Calculated properties

We ran DFT (r2SCAN) on Mn-decorated Σ11 (113)[1$\bar{1}$0] STGB of FCC Ir (replacing Ir, 1.17 solute atoms per nm²) and found that its minimum Mn–Ir separation is 2.53 Å, its Q$_{Bader}$ of solute Mn is 1.00 e, its expansion normal to the boundary relative to the clean boundary is -0.01 Å and its Mn solute magnetic moment is 3.46 μB.